Calculated properties

triclinic Rb₂GeBr₃Cl₂I [P1, triclinic], Cm site ordering, fraction of unlike pairs = 40% / DFT-r2SCAN / onset of strong absorption (10 per μm) 5.152 eV / reflectance at 589 nm 12.02 % / refractive index at 589 nm 2.003 / extinction coefficient at 589 nm 0.297 / refractive index at 193 nm 2.050 / extinction coefficient at 193 nm 0.781
trigonal NiS₂ [P3̄m1, trigonal] / rev-vdW-DF2 / elastic constant C13 34.03 GPa / elastic constant C33 60.95 GPa / elastic constant C44 19.14 GPa / Poisson's ratio (Hill average) 0.282
CsTl2NbSe4 [I-42m], on the lattice of CsTl2NbS4 / r2SCANh / calculated band gap 2.78 eV
rhombohedral Mg₂Fe₃Ga [R3̄m, rhombohedral] / DFT (LDA) / formation energy -0.04 eV/atom
monoclinic PbTiP₂O₈ [C2/m, monoclinic], lattice fixed to that of CaTiP₂O₈ / DFT-r2SCAN (remark: doubtful) / mean electron effective mass 2.14 m_e
tetragonal SrCaNi₈Sn₄ [I422, tetragonal] / N12-SX / calculated band gap 0.00 eV
monoclinic ordered WS₀.₇₅Se₁.₂₅ [Pm, monoclinic], ε_biax = -0.8% in the (001) plane / rev-vdW-DF2 / volume 19.4 Å³/atom
triclinic C₂₆H₁₇F₂NO₄ [P1̄, triclinic], pressure: 2 GPa / mBEEF / calculated smallest direct gap 2.972 eV
hexagonal TaC [P6₃/mmc, hexagonal] / SCAN / density of states within about 0.2 eV of the Fermi level 0.381 states/eV per atom / mean Fermi velocity 6.952 10⁵ m/s
4H-ZnS, ε_biax = +0.5% in the (112̄0) plane / DD-PBE0 / calculated band gap 3.25 eV; vs measured: unstrained ZnS (4H, P63mc): band gap 3.85 eV
C5H12O4 [I-4], at 4 GPa / HSE06+D3 / calculated band gap 6.98 eV
Ga2AlAs3 [Cmc21], -1.5% uniaxial strain along [100] / MACE-MPA-0+D3(BJ) (machine-learned potential) / volume 22.8 Å³/atom